Calculated properties

compound, case, method, remark, result
aqueous acid–base equilibrium [NbO(C6H5O2)(OH)2(H2O)] ⇌ H⁺ + [NbO(C6H4O2)(OH)2(H2O)]⁻, "ligand, in any protonation state: catecholate", DLPNO-CCSD(T)/CBS//B3LYP-D4 plus ωB97M-V/SMD solvation with no outer waters and a literature proton hydration energy, the same calculation in ωB97M-V/SMD missed its lab check; the method's mean absolute error on like measurements is 4.4 log units, pKa at 25 °C 1.0
reaction [NiF3(H2O)3]⁻(aq) ⇌ [NiF3(OH)(H2O)2]²⁻(aq) + H⁺(aq), -, ωB97M-V/SMD//B3LYP-D4 with 12 explicit outer waters, this method missed its lab check; the method's mean absolute error on like measurements is 1.6 log units; a species may have a lower form, pKa at 25 °C 12.4; standard Gibbs energy of reaction at 25 °C 71.0 kJ/mol
reaction [TaO(OH)4(H2O)]⁻(aq) ⇌ [TaO(OH)5]²⁻(aq) + H⁺(aq), -, r2SCAN-D4/SMD//B3LYP-D4 with 12 explicit outer waters, the same calculation in ωB97M-V/SMD missed its lab check; the method's mean absolute error on like measurements is 2.6 log units, pKa at 25 °C 6.7
solution-phase equilibrium [Fe(C6H6O7)(H2O)4]⁺ ⇄ [Fe(C6H5O7)(H2O)3] + H⁺ + H2O (solvent: water), "ligand, in any protonation state: citrate", PBE0-D3(BJ)/SMD//B3LYP-D4 with 12 explicit outer waters, the same calculation in ωB97M-V/SMD missed its lab check; the method's mean absolute error on like measurements is 2.2 log units, pKa at 25 °C 0.5
dissociation of [In(OH)2(H2O)4]⁺ into [In(OH)3(H2O)3] and H⁺ in aqueous solution, -, ωB97M-V/C-PCM//B3LYP-D4 with no outer waters and a literature proton hydration energy, the same calculation in ωB97M-V/SMD missed its lab check, pKa at 25 °C 4.3
reaction [La(H2PO4)(H2O)8]²⁺ ⇌ [La(HPO4)(H2O)8]⁺ + H⁺ in aqueous solution, "ligand, in any protonation state: phosphate", PBE0-D3(BJ)/SMD//B3LYP-D4 with no outer waters and a literature proton hydration energy, the same calculation in ωB97M-V/SMD missed its lab check; the method's mean absolute error on like measurements is 4.1 log units, pKa at 25 °C 6.2
dissociation of C9H7NO into H⁺ and C9H6NO⁻ in aqueous solution, "ligand, in any protonation state: 8-hydroxyquinolinate", DLPNO-CCSD(T)/CBS//B3LYP-D4 plus ωB97M-V/SMD solvation with no outer waters and a literature proton hydration energy, the same calculation in ωB97M-V/SMD missed its lab check; the method's mean absolute error on like measurements is 3.2 log units, pKa at 25 °C 16.3
aqueous acid–base equilibrium [Ru(OH)4(H2O)2] ⇌ H⁺ + [Ru(OH)5(H2O)]⁻, -, LC-ωPBE-D3(BJ)/SMD//B3LYP-D4 with no outer waters and a literature proton hydration energy, the same calculation in ωB97M-V/SMD missed its lab check; the method's mean absolute error on like measurements is 4.1 log units, pKa at 25 °C 9.2
the aqueous equilibrium [B(HO2)(OH)3]⁻ ⇌ [B(O2)(OH)3]²⁻ + H⁺, "ligand, in any protonation state: peroxide", ωB97M-V/SMD//B3LYP-D4 with 12 explicit outer waters, this method missed its lab check; the method's mean absolute error on like measurements is 1.6 log units, pKa at 25 °C 10.7; standard Gibbs energy of reaction at 25 °C 61.3 kJ/mol
C4H5O6⁻ = C4H4O6²⁻ + H⁺ in water, "ligand, in any protonation state: L-tartrate", ωB97M-V/C-PCM//B3LYP-D4 with no outer waters and a literature proton hydration energy, the same calculation in ωB97M-V/SMD missed its lab check, pKa at 25 °C 6.2
aqueous-phase dissociation according to [Ag(C6H5N3)(H2O)3]⁺ ⇄ H⁺ + [Ag(C6H4N3)(H2O)] + 2 H2O, "ligand, in any protonation state: benzotriazole", ωB97M-V/C-PCM//B3LYP-D4 with no outer waters and a literature proton hydration energy, the same calculation in ωB97M-V/SMD missed its lab check; a structure keeps a stray imaginary mode, pKa at 25 °C 0.5
addition of H2O to [Ge(HO2)(OH)4]⁻ with loss of H⁺ to form [Ge(HO2)(OH)5]²⁻ in aqueous media, "ligand, in any protonation state: peroxide", DLPNO-CCSD(T)/CBS//B3LYP-D4 plus ωB97M-V/SMD solvation with no outer waters and a literature proton hydration energy, the same calculation in ωB97M-V/SMD missed its lab check; the method's mean absolute error on like measurements is 4.4 log units, pKa at 25 °C 22.0
dissociation of H2SO4 into H⁺ and HSO4⁻ in aqueous solution, "ligand, in any protonation state: sulfate", PBE0-D3(BJ)/SMD//B3LYP-D4 with no outer waters and a literature proton hydration energy, the same calculation in ωB97M-V/SMD missed its lab check; the method's mean absolute error on like measurements is 3.8 log units, pKa at 25 °C -8.3
reaction [CoF4(H2O)2]⁻(aq) ⇌ [CoF4(OH)(H2O)]²⁻(aq) + H⁺(aq), -, ωB97M-V/SMD//B3LYP-D4 with no outer waters and a literature proton hydration energy, this method missed its lab check; the method's mean absolute error on like measurements is 4.1 log units, pKa at 25 °C 10.3; standard Gibbs energy of reaction at 25 °C 59.0 kJ/mol
the aqueous equilibrium [Bi(NH3)(H2O)7]³⁺ ⇌ [Bi(NH3)(OH)(H2O)4]²⁺ + 2 H2O + H⁺, -, r2SCAN-D4/SMD//B3LYP-D4 with 12 explicit outer waters, the same calculation in ωB97M-V/SMD missed its lab check; the method's mean absolute error on like measurements is 2.6 log units, pKa at 25 °C 2.6
the aqueous equilibrium [NbO(H3SiO4)(OH)2(H2O)2] ⇌ [NbO(H3SiO4)(OH)3(H2O)]⁻ + H⁺, "ligand, in any protonation state: silicate", ωB97M-V/SMD//B3LYP-D4 with 12 explicit outer waters, this method missed its lab check; the method's mean absolute error on like measurements is 1.6 log units, pKa at 25 °C 6.7; standard Gibbs energy of reaction at 25 °C 38.4 kJ/mol
solution-phase equilibrium [Zn(C3H3O4)(H2O)5]⁺ ⇄ [Zn(C3H2O4)(H2O)4] + H⁺ + H2O (solvent: water), "ligand, in any protonation state: malonate", DLPNO-CCSD(T)/CBS//B3LYP-D4 plus ωB97M-V/SMD solvation with no outer waters and a literature proton hydration energy, the same calculation in ωB97M-V/SMD missed its lab check; the method's mean absolute error on like measurements is 4.4 log units, pKa at 25 °C 0.2
reaction [Pd(OH)3(H2O)]⁻(aq) ⇌ [Pd(OH)4]²⁻(aq) + H⁺(aq), -, PBE0-D3(BJ)/SMD//B3LYP-D4 with no outer waters and a literature proton hydration energy, the same calculation in ωB97M-V/SMD missed its lab check; the method's mean absolute error on like measurements is 4.1 log units, pKa at 25 °C 15.2
dissociation of [Ru(C2O4)(H2O)4]⁺ into [Ru(C2O4)(OH)(H2O)3] and H⁺ in aqueous solution, "ligand, in any protonation state: oxalate", r2SCAN-D4/SMD//B3LYP-D4 with 12 explicit outer waters, the same calculation in ωB97M-V/SMD missed its lab check; the method's mean absolute error on like measurements is 2.6 log units, pKa at 25 °C 2.8
reaction [Al(C2H3O2)(H2O)5]²⁺ ⇌ [Al(C2H3O2)(OH)(H2O)4]⁺ + H⁺ in aqueous solution, "ligand, in any protonation state: acetate", ωB97M-V/SMD//B3LYP-D4 with 12 explicit outer waters, this method missed its lab check; the method's mean absolute error on like measurements is 1.6 log units, pKa at 25 °C 3.9; standard Gibbs energy of reaction at 25 °C 22.4 kJ/mol
dissociation of H2O2 into H⁺ and HO2⁻ in aqueous solution, "ligand, in any protonation state: peroxide", DLPNO-CCSD(T)/CBS//B3LYP-D4 plus ωB97M-V/SMD solvation with no outer waters and a literature proton hydration energy, the same calculation in ωB97M-V/SMD missed its lab check; the method's mean absolute error on like measurements is 3.2 log units, pKa at 25 °C 19.6
the aqueous equilibrium [CdF3(H2O)2]⁻ ⇌ [CdF3(OH)]²⁻ + H2O + H⁺, -, ωB97M-V/SMD//B3LYP-D4 with no outer waters and a literature proton hydration energy, this method missed its lab check; the method's mean absolute error on like measurements is 4.1 log units, pKa at 25 °C 12.1; standard Gibbs energy of reaction at 25 °C 69.3 kJ/mol
aqueous equilibrium C4H4O5²⁻ ⇌ C4H3O5³⁻ + H⁺, "ligand, in any protonation state: L-malate", LC-ωPBE-D3(BJ)/SMD//B3LYP-D4 with no outer waters and a literature proton hydration energy, the same calculation in ωB97M-V/SMD missed its lab check; the method's mean absolute error on like measurements is 3.8 log units, pKa at 25 °C 30.1
the aqueous equilibrium [Al(H3SiO4)(H2O)5]²⁺ ⇌ [Al(H3SiO4)(OH)(H2O)4]⁺ + H⁺, "ligand, in any protonation state: silicate", r2SCAN-D4/SMD//B3LYP-D4 with no outer waters and a literature proton hydration energy, the same calculation in ωB97M-V/SMD missed its lab check; the method's mean absolute error on like measurements is 4.0 log units, pKa at 25 °C 0.9